Task: estimate the vdW-DF-cx result for Sn replacing In ($\mathrm{Sn_{In}}$) (10-fold site) in BaIr$_2$In$_9$ (space group No. 191) (1 in 18).
Answer: electronic DOS in a window of about ±0.4 eV centered on the Fermi energy 0.309 states/eV per atom

Task: estimate the HSE06 result for a neutral In self-interstitial ($\mathrm{In_{i}}$) in BaPtIn$_3$ (space group No. 129) (30-atom cell).
Answer: electronic DOS in a window of about ±0.4 eV centered on the Fermi energy 0.399 states/eV per atom

Task: estimate the PBEsol result for a neutral missing B atom ($\mathrm{v_{B}}$) in YB$_2$C$_2$ (space group No. 127) (40-atom cell).
Answer: electronic DOS in a window of about ±0.4 eV centered on the Fermi energy 0.154 states/eV per atom

Q: What does LDA give for YHf2Zr3N6 (space group P-1)?
A: The electronic DOS in a window of about ±0.4 eV centered on the Fermi energy is 0.299 states/eV per atom.